1. CoCdF4 (010) surface (space group No. 65), t_film = 6.9 Å: PBEsol conduction band minimum below the vacuum level 5.44 eV
2. ordered AlTe0.5Se0.5 (space group No. 160), nanosheet, 1 monolayer: HSE06 (remark: doubtful) conduction band minimum below the vacuum level 3.41 eV